DFT results

crystal & symmetry & case & method & remark & result \\
\hline
Fe$_5$Pt$_4$Ni & Pmmm & (110) slab, 6.5 Å film & hybrid DFT (HSE06) & - & work function 4.8 eV \\
RhPtGe2 & Pmn21 & Co substituting for Rh, 1 in 8 & hybrid DFT (HSE06) & - & density of states within about 0.4 eV of the Fermi level 0.143 states/eV per atom \\
Pt$_3$O$_4$ & Pm-3n & (111) slab, 8.1 Å film & DFT (PBEsol) & - & surface energy 1.7 J/m2 \\
Y$_2$ZnAl & Fm-3m & (110) slab, 10.0 Å film & DFT (PBEsol) & - & density of states within about 0.2 eV of the Fermi level 0.904 states/eV per atom \\
L12 NbRu$_3$ & - & Pb substitutional on Nb, 1 in 8 & DFT (r2SCAN) & doubtful & substitution energy 3.0 eV \\
NiAu2Zn & P4/mmm & neutral Ni-on-Au antisite, 32-atom cell & DFT (r2SCAN) & - & mean outward shift of the defect site's first shell of neighbours -0.082 Å; largest shift of a host atom 0.133 Å \\
NbTe$_5$ & Cmcm & neutral Nb self-interstitial, 36-atom cell & rev-vdW-DF2 & - & density of states within about 0.4 eV of the Fermi level 0.380 states/eV per atom \\
cubic SrTiO$_3$ & Pm-3m & Ca substitutional on Sr, 1 in 8 & DFT (r2SCAN) & doubtful: the cell's symmetry or starting geometry may have kept it from a lower structure & lattice constant a 3.900 Å; mean distance from the doped site to its 12 nearest neighbours 2.737 Å; change in volume per atom -0.515 % \\
BaMn$_3$As$_3$ & P6$_3$/m & (10-10) slab, 15.0 Å film & DFT (PBEsol) & doubtful: the cells may be in different spin or electronic states, so their differences needn't come from the stated change & surface energy 0.3 J/m2 \\
LaZnAl & C2/m & (001) surface, 10.9 Å film & DFT-LDA & - & density of states within about 0.2 eV of the Fermi level 0.661 states/eV per atom \\
Pb$_7$Se$_3$Te$_4$ & P1 & neutral vacancy on the Te sublattice (site 3 of 4), 42-atom cell & hybrid DFT (HSE06) & - & mean outward shift of the defect site's first shell of neighbours -0.141 Å; largest shift of a host atom 0.473 Å \\
VMo & Pm-3m & (110) slab, 10.7 Å film & DFT (r2SCAN) & - & theoretical band gap 0.0 eV \\
BaMgAsH & P3m1 & (11-20) slab, 6.8 Å film & hybrid DFT (HSE06) & - & theoretical band gap 2.3 eV \\
perite (PbBiO$_2$Cl) & - & (110) slab, 10.2 Å film & LAK & doubtful: it includes the strain energy of another functional's geometry & surface energy 0.5 J/m2 \\
YZrZn$_2$ & P4/mmm & (110) slab, 9.6 Å film & DFT-LDA & - & theoretical band gap 0.0 eV \\
Fe$_4$Co$_3$Ni & Pmmm & - & PBEsol+DMFT & - & largest lasting moment of a d shell in the paramagnet 2.428 μB; largest instantaneous moment of a d shell 2.684 μB \\
Ni$_5$Al$_3$ & Cmmm & - & SCAN+rVV10 & - & density of states within about 0.4 eV of the Fermi level 0.449 states/eV per atom \\
ordered In$_{1.5}$Ga$_{0.5}$O$_3$ & R-3 & Zn substitutional on Ga (site 2 of 2), 1 in 4 & DFT (r2SCAN) & - & substitution energy 3.2 eV \\
Hf$_2$NbAl & Cmcm & - & HSEsol & - & theoretical band gap 0.0 eV \\
tetragonal CsAuBr3 perovskite & I4/mmm & (100) surface, 3.8 Å film & WC & doubtful: it includes the strain energy of another functional's geometry & surface energy 0.2 J/m2 \\
SrAu$_2$Al$_2$ & P4/nmm & (100) slab, 4.4 Å film & WC & - & work function 3.0 eV \\
Ti$_2$FeAl$_3$ & P6$_3$/mmc & Mn substitutional on Fe, 16.7% Mn & DFT (r2SCAN) & - & density of states within about 0.4 eV of the Fermi level 0.794 states/eV per atom; spin polarisation near the Fermi level -1.19 %; net spin moment of the cell 20.58 μB; largest spin moment on one atom 2.854 μB \\
La6Ga2NO & Fm-3m & neutral La interstitial, 30-atom cell & DFT-LDA & - & density of states within about 0.4 eV of the Fermi level 0.684 states/eV per atom \\
ScTi$_2$N$_2$ & Immm & - & DFT-LDA & doubtful: it includes the strain energy of another functional's geometry & formation energy -1.9 eV/atom \\